DFT results

compound	system	functional	remark	result
unsupported 6-cation-layer HfO2 (111) slab cleaved from the monoclinic P21/c phase	bare, doped with 2 Al for Hf and 1 O vacancy per 49 Å² cell, dopants in the outermost cation layer	r2SCAN+rVV10	not checked against measurements	energy to dissolve Al from α-alumina, with the displaced host cations forming monoclinic HfO2 0.637 eV per Al; doping-induced change in the vacuum level difference (dopant-side surface minus opposite surface) 0.25 eV
unsupported 6-cation-layer ZrO2 (-111) slab cleaved from the monoclinic P21/c phase	2×1 cell, bare, doped with 2 Al for Zr and 1 O vacancy per 89 Å² cell, dopants in the middle layers	r2SCAN on r2SCAN+rVV10 geometries	not checked against measurements	energy to dissolve Al from α-alumina, with the displaced host cations forming monoclinic ZrO2 1.579 eV per Al; absolute change in vacuum-level offset upon doping 0.06 eV